Simulation summary

porous OSG low-k dielectric (SiCOH) with Si:CH3 = 3:2 (represented by Si27C18O45H54), reaction Si-O + H2O → Si-OH + H-O of one molecule with one Si-O bond, at one 1.61 Å bond picked for a low transition state, with the attacked Si bonded to 4 O, and the leaving O to 2 Si at an angle of 148° to the bond, at the transition state by r²SCAN+rVV10 (remark: the glass is a bond-switching model) -> net atomic charge on the attacked Si (Bader) 3.27 e, net atomic charge of the leaving O from Bader analysis -1.56 e, QTAIM charge of the molecule's O atom -1.38 e, Bader charge of the transferred hydrogen 0.66 e
amorphous SiCN:H dielectric whose H atomic fraction is 39% (represented by Si36N22C28H54), reaction Si-C + H2S → Si-SH + H-C of one molecule with one Si-C bond, at one 1.9 Å bond picked as typical, with the attacked Si bonded to 1 N and 3 C, and the leaving C to 1 H and 3 Si at angles of 104°, 110° and 121° to the bond, at the transition state by r²SCAN+rVV10 (remark: the glass is a bond-switching model) -> net atomic charge on the attacked Si (Bader) 2.73 e, net atomic charge of the leaving C from Bader analysis -1.68 e, QTAIM charge of the molecule's S atom -0.47 e, Bader charge of the transferred hydrogen 0.08 e